| compound | space group | system | functional | remark | result | expt. |
|---|---|---|---|---|---|---|
| LuO3Y | Cm | S on the O site (site 7 of 9), 1 out of 18 | revPBE0 | - | calculated widest gap near the Fermi level 5.800 eV; calculated gap between filled and empty levels 5.800 eV | - |
| STe5Zn6 | Pm | neutral Te-site vacancy (site 2 of 5), supercell of 24 atoms | HSE06 | - | calculated widest gap near the Fermi level 1.580 eV; calculated gap between filled and empty levels 1.580 eV | - |
| Cd18SSe6Te11 | P31m | - | B1WC | - | calculated widest gap near the Fermi level 1.114 eV; calculated gap between filled and empty levels 1.114 eV | - |
| Zn10STe9 | Cm | - | DD-r2SCANH | - | calculated widest gap near the Fermi level 1.865 eV; calculated gap between filled and empty levels 1.865 eV | - |
| lanthanum indate (LaInO3) | P2_1/m | neutral O-site vacancy (site 3 of 3), supercell of 30 atoms | HSE06 | - | calculated widest gap near the Fermi level 2.628 eV; calculated gap between filled and empty levels 2.628 eV | - |
| As2FeO6Sr2 | C2/m | neutral O-site vacancy (3-fold site), supercell of 33 atoms | HSE06 | doubtful | calculated widest gap near the Fermi level 2.415 eV | - |
| tetragonal lead titanate | P4mm | Pt on the Pb site, 1 out of 6 | DD-PBE0 | - | calculated widest gap near the Fermi level 3.186 eV; calculated gap between filled and empty levels 3.186 eV | - |
| InN7Sc6 | I4/mmm | O on the N site (site 2 of 4), x_O = 14.3% | HSE06 | - | calculated widest gap near the Fermi level 0.390 eV; calculated gap between filled and empty levels 0.000 eV | - |
| Cs6Na2Pb7Sb | P1 | close pair | HSE06 | - | calculated widest gap near the Fermi level 0.435 eV; calculated gap between filled and empty levels 0.435 eV | - |
| gallium oxide (Ga2O3) | P6_3/mmc | Al on the Ga site (6-fold site), 1 out of 16 | HSE06 | - | calculated widest gap near the Fermi level 3.973 eV; calculated gap between filled and empty levels 3.973 eV | undoped Ga2O3 (β): band gap = 4.6 eV (bulk sample, REELS) |
| AgNO3 | P21212 | - | DD-r2SCANH | - | calculated widest gap near the Fermi level 5.221 eV; calculated gap between filled and empty levels 5.221 eV | - |
| strontium stannate (SrSnO3) | Imma | Fe on the Sn site, 1 out of 6 | r2SCAN | - | calculated widest gap near the Fermi level 0.735 eV; calculated gap between filled and empty levels 0.000 eV | undoped SrSnO3 (Pnma): band gap = 4.16 eV |